Computed values

When HfV2N (P4/nmm) is calculated with r2SCAN, the density is 9.590 g cm⁻³, the average distance from each atom to its closest neighbor is 2.214 Å, the cell parameter a is 3.173 Å, the unit cell dimension c is 10.13 Å and the mean first-shell distance ⟨R⟩ for the V site is 2.563 Å.
We ran GAM on Ag2AlY3 (No. 164) and found that its computed band gap is 0.00 eV.
We ran mBEEF on Pd2TiZn3 (No. 99) (remark: doubtful: it includes the strain energy of another functional's geometry) and found that its ΔEf is -0.45 eV/atom.
When Ge4SSe2Te (Cmmm) is calculated with PBEsol, the V/N is 21.8 Å³/atom.